First-principles data

1. ordered Si0.5Ge0.125Sn0.375 (P2): PBE volume 26.2 Å³/atom
2. ordered ZrS1.5Se0.5 (P3m1): LDA bulk modulus 45 GPa
3. NiRu (P4/mmm): PBE bulk modulus 257 GPa
4. MoAl2 (P4/mmm), (001) plane strained biaxially by -1.5%: PBE (remark: without LO-TO splitting) highest zone-center phonon 389 cm-1
5. LaSO (Cmce), -1.5% [100] uniaxial strain: r²SCAN lowest optical phonon at the zone centre (negative if imaginary) 109.8 cm⁻¹
6. Mg2SnSiO6 (R3): RPBE (remark: doubtful: it includes the strain energy of another functional's geometry) formation energy -2.14 eV/atom
7. InAlO3 (R32), +2.25% uniaxial strain along [0001]: PBEsol lowest optical phonon at the zone centre (negative if imaginary) 149.9 cm⁻¹, mean electronic relative permittivity 4.132, long-wavelength refractive index (mean over directions) 2.033, birefringence (extraordinary less ordinary index) -0.063
8. NaLiBa2Sb2 (P-62m): HSE06@PBE computed band gap 1.39 eV
9. orthorhombic silver(I) sulfate (Fddd), (100) plane strained biaxially by -3%: PBEsol electron effective mass 0.48 m_e
10. In3PAs2 (P3m1), (0001) plane strained biaxially by +3%: PBE lattice constant a 4.440 Å, lattice constant c 10.39 Å, density 4.916 g/cm³, mean distance to the nearest neighbour 2.644 Å, shortest distance from P to its first shell of neighbours 2.586 Å, longest distance from P to its first shell of neighbours 2.672 Å
11. Hf3Zr2S5Te5 (P3m1), (0001) plane strained biaxially by +1%: r²SCAN+D3(BJ) lattice constant a 3.828 Å, lattice constant c 31.65 Å, density 6.268 g/cm³, mean distance to the nearest neighbour 2.689 Å, shortest distance from Te to its first shell of neighbours 2.853 Å, longest distance from Te to its first shell of neighbours 2.913 Å
12. LiMgPtSn (F-43m): PET-MAD-S 1.6 (machine-learned potential) lowest optical phonon at the zone centre (negative if imaginary) 118.2 cm⁻¹
13. Li2TaNbO6 (R3), +1.5% biaxial strain in the (0001) plane, other dimensions held: HSE06@PBE computed band gap 5.39 eV
14. TaWMo2S8 (Pmm2): PBE (remark: doubtful: it includes the strain energy of another functional's geometry) formation energy -1.04 eV/atom
15. Mn3Fe3Sn2 (P-6m2), (0001) plane strained biaxially by -3%: PBE lattice constant a 5.314 Å, lattice constant c 4.352 Å, density 8.892 g/cm³, mean distance to the nearest neighbour 2.494 Å, shortest distance from Sn to its first shell of neighbours 2.659 Å, longest distance from Sn to its first shell of neighbours 2.741 Å
16. TiCrNb2N4 (P3m1), pressure: 2.5 GPa: LAK density of states within about 0.2 eV of the Fermi level 0.295 states/eV per atom, spin polarisation near the Fermi level 13.54 %, largest spin moment on one atom 2.520 μB
17. W2MoO9 (P-3m1), -1.6% [0001] uniaxial strain: PBEsol (remark: doubtful: the gap is so narrow that the bands may be inverted) hole mass (harmonic mean over directions) 1.675 m_e
18. HfTa3C4 (Pm-3m), pressure: 2.5 GPa: PBE lowest optical phonon at the zone centre (negative if imaginary) 149.4 cm⁻¹
19. PbGe3Se8 (Cmmm): PBEsol density 5.864 g/cm³, mean distance to the nearest neighbour 2.563 Å, lattice constant a 8.724 Å, lattice constant b 8.788 Å, lattice constant c 7.808 Å, mean distance from the Ge site to its 6 nearest neighbours 2.569 Å
20. Ag2CuIn (Pmm2): SevenNet-l3i5 (machine-learned potential) volume 17.5 Å³/atom
21. Ni6Al7In2 (R3), -1.2% [1-100] uniaxial strain: PBE mean transverse strain 0.313 %
22. L10 iron palladium, ferromagnetically ordered: PBEsol lattice constant a 2.662 Å, lattice constant c 3.716 Å, density 10.23 g/cm³, mean distance to the nearest neighbour 2.645 Å [observed: FePd (L1_0, P4/mmm): a = 2.73, c = 3.73 Å (small primitive tetragonal cell)]
23. AgIn3O2 (R-3m): LDA density of states within about 0.2 eV of the Fermi level 0.470 states/eV per atom
24. Co3NiSiGe (Pm): LDA (remark: doubtful: it includes the strain energy of another functional's geometry) formation energy -0.41 eV/atom